First-principles data

Task: estimate the r²SCAN+rVV10 result for a shorted capacitor of polar (Pca21) Hf0.5Zr0.5O2 (001) on W(110) and under Mo(110) (8 cation planes thick, ordered alloy, bcc W and bcc Mo strained to fit the film, abrupt single-domain model, polarization counted from cubic fluorite, polarized toward the top interface, at the interface that the polarization points toward) (remark: not checked against measurements; the film reconstructed here).
Answer: area-normalised count of contacts from film zirconium to electrode molybdenum 13.9 per nm², shortest contact distance between film Zr and electrode Mo atoms 2.79 Å and mean interfacial bond length between film Zr and electrode Mo 3.18 Å